Simulation summary

Calculations on the (10-14) surface of LiRhF6 (R-3) (ending in F over F) with r²SCAN yield an azimuthally averaged tensile surface stress of 0.2 N/m.
With r²SCAN, we obtain for a (100)-oriented γ-Mo4O11 surface (No. 62) (terminated by half a layer of O, with MoO beneath) an azimuthally averaged tensile surface stress of -1.3 N/m.
With r²SCAN, we obtain for the (001) surface of MgIr3Ga2 (P4/mmm) (ending in half a plane of Ir over Ga) an azimuthally averaged tensile surface stress of 1.3 N/m.
Calculations on a (110)-oriented Zr4C3N surface (No. 221) (terminated by half a layer of Zr2C2, with Zr2CN beneath) with r²SCAN yield an azimuthally averaged tensile surface stress of 0.5 N/m.
Calculations on a (11-20)-oriented PdTe surface (No. 160) (Te-terminated, with Pd beneath) with r²SCAN yield an azimuthally averaged tensile surface stress of 0.9 N/m.
Calculations on a (10-10)-oriented HoCuPb surface (No. 186) (terminated by half a layer of Ho, with CuPb beneath) with r²SCAN yield an azimuthally averaged tensile surface stress of -0.2 N/m.
Calculations on a (0001)-oriented Ti5CuSb3 surface (No. 193) (terminated by half a layer of Ti2Cu, with Ti3Sb3 beneath) with r²SCAN yield an azimuthally averaged tensile surface stress of 1.9 N/m.
With r²SCAN, we obtain for a (112)-oriented La2Ag3InGa4 surface (No. 115) (Ag-terminated, with Ga beneath) an azimuthally averaged tensile surface stress of 1.0 N/m.
With r²SCAN, we obtain for the (100) surface of Sc3MgRu2 (P4/mmm) (ending in half a plane of MgRu2 over 3 Sc) an azimuthally averaged tensile surface stress of 0.9 N/m.
Calculations on a (001)-oriented Ag2BeSnS4 surface (No. 121) (terminated by half a layer of Ag, with 2 S beneath) with r²SCAN yield an azimuthally averaged tensile surface stress of -0.9 N/m.
Calculations on a (10-10)-oriented ScRuP surface (No. 189) (Sc-terminated, with P beneath) with r²SCAN yield an azimuthally averaged tensile surface stress of 3.0 N/m.
Calculations on the (001) surface of Ba2P7Br (P21/m) (ending in P over P and Ba) with r2SCAN+rVV10 yield an azimuthally averaged tensile surface stress of 0.3 N/m.
Calculations on the (001) surface of YMg5Rh6 (Cmmm) (ending in half a plane of YMg2 over 3 Rh) with r²SCAN yield an azimuthally averaged tensile surface stress of 1.8 N/m.
With r²SCAN, we obtain for a (-131)-oriented Pr2Mn3Sb4S12 surface (No. 2) (S-terminated, with PrSb beneath) (remark: 4f levels left out) an azimuthally averaged tensile surface stress of 0.4 N/m.
With r2SCAN+rVV10, we obtain for a (11-20)-oriented Cu3TaTe3Se surface (No. 160) (Te-terminated, with half a layer of Cu and CuTaTeSe beneath) an azimuthally averaged tensile surface stress of 0.1 N/m.
With r²SCAN, we obtain for a (110)-oriented FeSi-type AuBe surface (Be-terminated, with AuBe beneath) an azimuthally averaged tensile surface stress of 0.1 N/m.